{"compound": "dangling bond on an As atom back-bonded to two Ga atoms close to the As-terminated GaAs(001)/Al2O3 interface", "system": "0.7 Å into the GaAs from interface 1, the upper As-terminated (001) face of GaAs against Al2O3, total charge +1, reaction: As-H + H in a bond of the channel → bare As + H2", "method": "r2SCAN", "remark": "one path at one site in one model; the bonds that change differ from those named; only one step of a longer route, starting from an intermediate; a lower spin state wasn't relaxed; not checked against measurements", "Ea,rev [eV]": 1.08}
{"compound": "threefold-coordinated Ge atom with one dangling bond and three Ge neighbours, near the interface between Al2O3 and Ge(001)", "system": "0.7 Å into the Ge from interface 1, the upper (001) face of Ge against Al2O3, total charge 0, reaction: among the atoms of Ge-H + HF, a step that breaks Ge-F, Ge-H, Ge-O, Al-O, O-Al and O-H and forms Ge-O, Ge-O, Ge-F, Al-O, Al-O, Al-F and H-H", "method": "r2SCAN", "remark": "one path at one site in one model; a more direct path may be much lower; an end point may not be fully relaxed; may include a change elsewhere in the stack; more than one step, with one saddle converged; not checked against measurements", "Ea,rev [eV]": 1.06}